Calculated properties

crystal	symmetry	functional	threshold energy for interband transitions to give ε″ = 1 (most conductive or averaged polarisation) [eV]	lowest plasmon energy ħω_p (highest-conductivity or averaged polarization) [eV]
TaMoSe2S2	No. 187	r2SCAN, for the best-conducting or the mean polarisation	0.41	0.69